{"formula": "Hg3ZnS2Te2", "sg": "P3m1", "xc": "Stillinger-Weber (force field)", "volume [Å³ per atom]": 27.7}